Computed values

Ni7Mo (P-6m2, no. 187), neutral Ni monovacancy (site 3 of 3), 24-atom supercell by r²SCAN → density of states within about 0.4 eV of the Fermi level 1.388 states/eV per atom
orthorhombic CaZrO3 (Pnma), Au substituting for Zr, 1 in 8 by HSE → calculated widest gap near the Fermi level 1.465 eV, calculated gap between filled and empty levels 1.253 eV, net spin moment of the cell 1 μB, largest spin moment on one atom 0.405 μB
MoW2TaAs6 (Cm, no. 8), neutral Ta-on-As antisite (next to 1 As, 1 Mo, 2 Ta and 1 W), 30 atoms per supercell, pure elements as reference by r²SCAN → formation energy 1.99 eV
Mo5W6Nb (Immm, no. 71), (001) surface plane, 13.4 Å thick by BEEF-vdW → work function 4.80 eV
Sr6Sn2O (P-3m1) by r²SCAN → volume 32.0 Å³/atom
MoTlOCl4, N substituting for O in a sheet, 1 in 4 by HSE → electron affinity 5.73 eV
NiLa2Sb (Pnma, no. 62), (010) surface plane, 11.2 Å thick by HSE12s (remark: doubtful: it includes the strain energy of another functional's geometry) → surface energy 1.04 J/m2
Sr2NiCu3Si2 (P3m1), (11-20) surface, 6.1 Å film by HSE → calculated band gap 0.00 eV